Calculated properties

crystal, system, theory, remark, "increase in IIR per cell, reported as one line of the same peak amplitude [km/mol]"
"hydroxylated α-cristobalite SiO2(101) (single silanols, 4.9 OH/nm²)", "gain peak (mostly the antisymmetric N-C stretch of CH2 bonded to C and N) in the infrared difference spectrum (after less before, reacting groups only, field normal to the surface, 20 cm-1 line width) of the step O-H* + SiMe3(NC4H8) → O-SiMe2(NC4H8)* + CH4, supercell cross-section 1.6 nm²", r2SCAN+rVV10, not checked against measurements; the product may have lower forms, 21
clean Si(100)-p(2×2) with buckled dimers, "gain peak (mostly the rock of CH3 bonded to N; the higher in wavenumber of 2 such) in the infrared difference spectrum (after less before, reacting groups only, field normal to the surface, 20 cm-1 line width) of the step HfCp(NMe2)3 → Hf(C5H5)(NMe2)2* + NMe2*, supercell cross-section 1.2 nm²", r2SCAN+rVV10, not checked against measurements; the product may have lower forms, 8.1
OH-terminated amorphous InGaZnO4 (6.9 OH nm⁻²), "gain peak (mostly the O-H stretch of hydrogen-bonded OH bonded to Ga and In) in the infrared difference spectrum (after less before, reacting groups only, field normal to the surface, 20 cm-1 line width) of the step O-H* + AlMe3 → O-AlMe2* + CH4, supercell cross-section 1.2 nm²", r2SCAN+rVV10, "not checked against measurements; one small patch, and a learned potential made the glass; the product may have lower forms", 9.8